(101) surface of α-cristobalite SiO2 with 4.9 Q³ silanols per nm², reaction O-H* + Al(OiPr)3 → O-Al(OiPr)2* + iPrOH (first ligand exchange), calculated in a cell of 1.63 square nanometers
functional: r²SCAN+rVV10
equilibrium length of the product's newly created Al-O bond: 1.72 Å